{"compound": "Rh6Ru2Cr", "space_group": "C2/m", "system": "(001) biaxial strain, ε = -1.2%", "method": "DFT-PBEsol", "theoretical E_g [eV]": 0.00}
{"compound": "Cu2Mg2Sr3As4", "space_group": "P-3m1", "method": "DFT (LDA)", "remark": "doubtful: the result may owe much to the strain of another method's geometry", "theoretical E_g [eV]": 0.22}
{"compound": "Sb4MnSe8", "space_group": "R-3m", "system": "(0001) biaxial strain, ε = +2.4%", "method": "PBEsol+DMFT", "theoretical E_g [eV]": 0.00}
{"compound": "SnCdO2", "space_group": "Pmm2", "system": "external pressure of 16 GPa", "method": "r²SCAN+D3(BJ)", "theoretical E_g [eV]": 0.00}
{"compound": "Sc2AgAsSe2", "space_group": "I-4m2", "method": "hybrid DFT (HSE06)", "theoretical E_g [eV]": 1.93}
{"compound": "Al8AsPS4", "space_group": "Amm2", "method": "vdW-DF-C09", "theoretical E_g [eV]": 0.00}
{"compound": "C4H4FN3O", "space_group": "P21/c", "system": "external pressure of 6 GPa", "method": "r²SCAN+D3(BJ)", "theoretical E_g [eV]": 3.30}
{"compound": "Zn2HgCdS4", "space_group": "Pm", "method": "hybrid DFT (HSE06)", "theoretical E_g [eV]": 1.96}